Computed values

Compound & Case & Theory & Remark & Electric quadrupole coupling constant C_Q of the O-17 nucleus [MHz] \\
\hline
amorphous InGaZnO4 of low density (5.24 g/cm³) & O atom (bonded to 1 In and 2 Ga at 1.84 to 2.11 Å) (the lower in coupling of 2 such), defect-free, quenched sample 1 & HSE06 on r2SCAN geometries & such values missed their lab check; a learned potential made the glass & -5.14 \\